GaN (P63mc) with Be on 6.25% of the Ga sites (2.7×10²¹ cm⁻³), periodic array of neutral dopants, at the undoped r2SCAN lattice, no spin-orbit coupling | r2SCAN (remark: not checked against measurements) | Fermi energy measured down from the top of the valence band in the dopant-free host with as many holes and a uniform neutralizing background: 0.266 eV